{"formula": "Gd,Ge-codoped polar orthorhombic (Pca2_1) ZrO₂ with Gd on 6.25% and Ge on 3.12% of the cation sites and compensating vacancies on 1.56% of the O sites", "case": "fully relaxed, one Zr₂₉Gd₂GeO₆₃ special quasirandom structure (SQS), single-domain, x_1 along the long axis and x_3 along P, with P referenced to fluorite", "xc": "r²SCAN+rVV10", "remark": "not checked against measurements", "stiffness tensor element c11 [GPa]": 324, "stiffness tensor element c22 [GPa]": 377, "stiffness tensor element c33 [GPa]": 377, "stiffness tensor element c23 [GPa]": 129, "stiffness tensor element c13 [GPa]": 110, "stiffness tensor element c12 [GPa]": 135}
{"formula": "wurtzite AlN with La on 8.33% of the cation sites, with the dopants filling whole columns along c", "case": "stress-free, Al44La4N48 cell, single domain", "xc": "DFT-r2SCAN", "remark": "not checked against measurements", "stiffness tensor element c11 [GPa]": 343, "stiffness tensor element c12 [GPa]": 135, "stiffness tensor element c13 [GPa]": 95, "stiffness tensor element c33 [GPa]": 389, "stiffness tensor element c44 [GPa]": 98}